DFT results

monoclinic arsenic selenide (C2/m, #12), C atom occupying a Se lattice site, 4i Wyckoff site, 3 As neighbours, mean distance 2.64 Å by r2SCAN+rVV10 with HSE06 band edges (remark: a further charge may be stable; this method missed its lab check) => upper limit of the stable charge-state range 0.00 e, lower limit of the stable charge states -4 e
bare W(110) surface, bis(cyclopentadienyl)dihydridomolybdenum adsorbed on a full inhibitor layer of acetic acid (bound by AcOH → C2H3O2* + ½ H2; 7.4 per nm²), less one molecule per cell,, lateral cell area: 1.48 nm² by r2SCAN+rVV10 => shortest H···H distance between the molecule and an inhibitor 2.15 Å, precursor Mo height above the top non-hydrogen atom of the undisturbed layer 3.6 Å, Bader charge of the adsorbate 0.01 e
Ni(CH2CHCH2)2 + N2H4 → Ni(CH2CHCH2)(NH2NH) + CH3CHCH2 (gas-phase protonolysis) by r2SCAN-D4//ωB97X-D3(BJ) (remark: the same calculation in ωB97M-V missed its lab check on transition metals' reaction enthalpies) => heat of reaction ΔH at 298 K 12.4 kJ mol⁻¹
Hacac (enol) on bare In0.5Ga0.5As(110), molecularly adsorbed at 0.69 per nm² by HSE06-D3//r2SCAN+rVV10 (remark: the same calculation in r2SCAN+rVV10 missed its lab check; the alloy is an ordered stand-in) => electronic adsorption energy ΔE_ads, exothermic negative -1.13 eV
a-SiO2 (4.1 OH/nm²), reaction O-H* + Hf(NMe2)4 → O-Hf(NMe2)3* + HNMe2 (Hf(NMe2)4 = tetrakis(dimethylamido)hafnium) at a full inhibitor layer of acetic acid (bound by AcOH + OH* → C2H3O2* + H2O; 3.4 per nm²), lateral cell area: 1.45 nm² by r2SCAN+rVV10 (remark: not checked against measurements; from a constrained structure, not a true saddle; one patch of a glass that a learned potential made; the slab has a lower form) => ΔE_TS (vs. separated reactants) 0.04 eV, transition-state energy relative to the adsorbed state 1.12 eV
zinc-blende aluminium phosphide (F-43m, #216), O in an interstitial position by DD-RSH-CAM => closest oxygen–phosphorus distance, charge state 0 1.58 Å, closest oxygen–aluminum distance, charge state -2 1.95 Å
amorphous InGaZnO4 with 6.9 OH per nm², etch step *In + *OH + HF(g) + NH3(g) → *In-F + H2O(g) + NH3(g) (HF turning OH into H2O, with NH3 as the proton's relay, with its F going to In), 1.16 nm² cell by r2SCAN+rVV10 (remark: not checked against measurements; a barrierless path may exist; a higher saddle may lie on the way; one patch of a glass that a learned potential made; the saddle covers only a later part of the step; the saddle covers only part of the step; the surface is metastable, as it has a lower form) => backward barrier from the adsorbed product state 0.11 eV
tetragonal Hg2Na3 (P42/mnm, #136), geometry optimized at the r²SCAN level by DFT (PBEsol) => Fermi velocity averaged over the Fermi surface 6.12 ×10⁵ m/s
bare Pt(111) surface, reaction HfCl4 → HfCl3* + Cl* at a full inhibitor layer of ethanol (bound by EtOH → C2H5O* + ½ H2; 4.2 per nm²), less one molecule per cell,, surface cell area 1.67 nm², p = 10 Pa by transition-state theory on r2SCAN+rVV10 (remark: not checked against measurements; a lower path may exist; from a constrained structure, not a true saddle; the inhibitors move aside, over an unknown barrier; the product can fall back, so it assumes a further step that takes 1 s; with estimated vibrations) => log10 of the net turnover frequency in s⁻¹ at 150 °C, neglecting competing reactions -5.7, log10 of the net turnover frequency in s⁻¹ at 250 °C, neglecting competing reactions -4.4, log10 of the net turnover frequency in s⁻¹ at 350 °C, neglecting competing reactions -3.5
amorphous In-Zn oxide (In:Zn = 5:1), O atom (bonded to 3 In and 1 Zn; to 3 In without the defect; 2.42 Å from the defect) at an O vacancy (charge +2; the missing O was bonded to 2 In and 1 Zn; nearest metals In at 1.9 Å, Zn at 2.0 Å, In at 2.2 Å, In at 3.0 Å and In at 3.2 Å) by r2SCAN meta-GGA (remark: such values missed their lab check; a learned potential made the glass; the structure isn't a minimum in HSE06) => ¹⁷O quadrupole coupling C_Q (eQV_zz/h) -2.52 MHz, quadrupolar asymmetry parameter η_Q 0.50
neutral complex [WOF3(H2O)2] in water, distorted octahedral geometry, doublet spin state by ωB97M-V/SMD//B3LYP-D4 with no outer waters => q_IAO(W) 2.03 e, mean q_IAO per F ligand -0.59 e, q_IAO(O_oxo) -0.63 e, average IAO charge per water ligand 0.19 e, IAO partial charge of the most positively charged hydrogen atom 0.456 e, spin population on W 0.93
missing silicon atom near the interface of pseudomorphic Si0.75Ge0.25 on Si(001), d = 2.0 Å into Si from interface 1, 4 bonded Si neighbours by TASK (remark: one site in one model; shallow levels aren't counted; a nearby site is lower; a lower state of another sort isn't counted) => equilibrium charge state with E_F = E_VBM of Si0.75Ge0.25 0.00 e, q (E_F at Si0.75Ge0.25 CBM) -2 e
the gas-phase dissociation IrCp(CO)(PF3) → Ir(CO)(PF3) + Cp by ωB97M-V//ωB97X-D3(BJ) (remark: not checked against measurements) => bond dissociation energy (BDE) at 0 K 4.25 eV
the gas-phase dissociative electron attachment e⁻ + Bi(NH2)3 → Bi(NH2)2 + NH2⁻ by ωB97M-V//ωB97X-D3(BJ) (remark: not checked against measurements) => E_th (thermochemical, 0 K) 1.82 eV
single Rh adatom at an Ti-substituted B-type step of Rh(111), with every second edge atom replaced by Ti by DFT (PBEsol) (remark: the adatom is metastable, as it's lower once it enters or rearranges the surface; the added element's arrangement is assumed) => first-neighbor distance to Ti at the foot of the step 2.37 Å, Bader atomic charge at the step foot -0.28 e, absolute value of the Hirshfeld magnetic moment at the step's foot 0.00 Bohr magnetons
aqueous-phase oxidation of the germanium–silicon bond in Ge(SiH3)(OH)2-SiH3 (a model cluster for SiGe) using H2O2 as the oxidant along with HF, nonconcerted oxidation, 3 additional explicit H₂O, 1 M preformed etchant complex by B3LYP-D4/C-PCM (remark: this method missed its lab check; ωB97M-V's barriers for Ge and SiGe are far above those from measured etch rates) => free energy rise between the two structures that determine the ωB97M-V barrier (25 °C) 61.4 kJ mol⁻¹
fcc Rh(111) / 6 atomic planes of Ta-terminated anti-CdI2-type Ta2N(0001) / fcc Rh(111) junction, stack listed bottom to top, 4:3:4 surface unit cells, maximum strain 0.6%, twist between close-packed rows of successive crystals 30° then 30°, leads aligned by DFT (PBEsol) (remark: the same calculation in r2SCAN missed its lab check; an idealized interface) => work of adhesion between the Ta2N and the upper Rh 5.93 J/m^2
MoCl5* on tetragonal MoSi2(110) (Mo/Si termination) by rev-vdW-DF2 (remark: this method missed its lab check on binding energies) => G_ads (harmonic), 10 Pa, 200 °C -4.32 eV, G_ads (harmonic), 10 Pa, 300 °C -4.02 eV, G_ads (harmonic), 10 Pa, 400 °C -3.73 eV
S substituting for Al at the coincidence interface of NiAl(110) with two sheets of graphene, substituting on the most compressed Al site, one solute atom per 1.04 nm², matched at 9:20 surface cells, rotated by 30°, graphene strained by 0.8% and -1.2% by r2SCAN+rVV10 (remark: not checked against measurements; an idealized interface, with no sites tried inside the graphene) => impurity segregation energy with respect to a substitutional lattice site in bulk NiAl (negative if bound) -0.47 eV
(001)Si/SiO2 structure (model no. 4), Si atom (bonded to 4 O at 1.60 to 1.63 Å; 7.9 Å into the amorphous SiO2 from the interface) in a stack by r2SCAN ΔSCF on HSE06 geometries (remark: atoms' shifts narrowly missed their lab check; one small model of the interface; the frozen core made Si's shifts 12% too large in test molecules; includes this model's interface dipole) => Si 2p core-electron binding energy shift (ΔCEBE), with the average inside the silicon set to zero 4.22 eV
Cs + Pt system (two neutral atoms in free space), lowest-energy state found, with respect to the isolated atoms by scalar-relativistic r2SCAN (remark: not checked against measurements) => energy relative to the separated atoms at R = 0.9 Å 548.3 eV, energy relative to the separated atoms at R = 1 Å 343.9 eV, energy relative to the separated atoms at R = 1.1 Å 216.5 eV
gaseous AlF2I, name: difluoroiodoaluminium by PBE0-D3(BJ)//ωB97X-D3(BJ) (remark: not checked against measurements) => VEA 0.34 eV, adiabatic electron affinity 1.39 eV, VDE (anion) 2.51 eV
monoclinic (P21/c) Hf0.5Zr0.5O2 with Y on 12.5% and Ti on 6.25% of cation sites and compensating vacancies on 3.12% of O sites, zero pressure, one Hf13Zr13Y4Ti2O62 SQS by r2SCAN+rVV10 (remark: not checked against measurements) => mean electronic dielectric constant 4.66
the aqueous cleavage of the Si-N bond of Si(OH)3-NH2 (a cluster model of silicon nitride) by H3PO4, 4 further explicit waters, etchant at 1 mol/L, associative path by LC-ωPBE-D3(BJ)/SMD//B3LYP-D4 (remark: this method missed its lab check; the change with temperature is unreliable; ωB97M-V's Si-N barriers are far below those from measured etch rates) => log10 k (Eyring, per bond, k in s⁻¹, 80 °C, 1 M etchant) 9.0, log10 k (Eyring, per bond, k in s⁻¹, 160 °C, 1 M etchant) 9.2